DFT results

compound  space group  system  functional  RPA N$_2$ release energy [eV per molecule]
Zn3WN4  Pmn21  reaction: release_N2  the RPA on a reaction (on r2SCAN's orbitals)  1.09